1. tetragonal Ta3Tl in P4/mmm, #123: hybrid DFT (HSE06) calculated band-gap energy 0.0 eV
2. ZrTa3Al2C2 in P3m1: DFT (PBEsol) electron-phonon resistivity at 300 K 22 μΩ cm